Simulation summary

Q: What does evGW@r²SCAN give for CsH$_2$I (Pmmn) (+0.8% biaxial strain in the (001) plane) (remark: doubtful: the differences between the cells may be largely numerical noise or rounding)?
A: The calculated energy gap is 7.98 eV.

Task: estimate the DFT-PBEsol result for ScAuCu (Cmcm) (on the lattice of ScNiCu).
Answer: calculated energy gap 0.00 eV

Task: estimate the DFT-HSE06 result for LiLa$_2$CuO$_2$S$_2$ (P$\bar{4}$m2) (+0.8% biaxial strain in the (100) plane).
Answer: calculated energy gap 3.31 eV

Q: What does OFR2 give for Ta$_2$NbIn (P4/mmm) (on the lattice of Zr2NbIn)?
A: The calculated energy gap is 0.00 eV.